First-principles data

| Compound | Symmetry | Case | Functional | Result | experiment |
|---|---|---|---|---|---|
| high-pressure clinoenstatite (MgSiO3) | - | [001]–[010] shear strain: +1.8% | SCAN0 | computed minimum direct band gap 7.965 eV | unstrained MgSiO3 (enstatite, Pbca): band gap = 8.8 eV (300 K, normal-incidence specular reflectance) |
| orthorhombic C2H6Cl5SeTa | Cmc2_1, no. 36 | at p = 2 GPa | HSE06+D3 | computed minimum direct band gap 3.190 eV; hole effective mass (harmonic mean over directions) 3.761 m₀ | - |